MgRuSb2 (R3m) by r²SCAN+rVV10 → density of states within about 0.2 eV of the Fermi energy 0.712 states/eV per atom, average Fermi velocity 4.130 10⁵ m/s
Ga3PAs2 (P3m1), P = 2 GPa by GGA-PBE → mean atomic volume 22.1 Å3/atom
GeSb2Se4 (I-4m2), at 4 GPa by revPBE → mean atomic volume 26.1 Å3/atom
Hf3ZrO8 (Cmmm) by MS2 → theoretical E_gap 3.73 eV
Ta2NbC3 (P-6m2) by PET-OMat-S (machine-learned potential) → bulk modulus B 232 GPa
Sn5Ge3O8 (Cm) by rev-vdW-DF2 → cell parameter a 4.982 Å, length of lattice vector b 4.610 Å, cell parameter along the c axis 23.52 Å, theoretical density 5.776 g cm⁻³, avg. NN distance rNN 2.068 Å, conventional unit cell angle β 90.11 °
In2GaAs3 (P3m1) by PET-OMAD-S (machine-learned potential) → formation enthalpy -0.21 eV/atom
Sn2Cd2SeTe3 (Pmm2), uniaxial strain ε = +2.4% along [001] by rev-vdW-DF2 → distance from Sn to its farthest first-shell neighbor 3.295 Å, mean ε_trans -0.649 %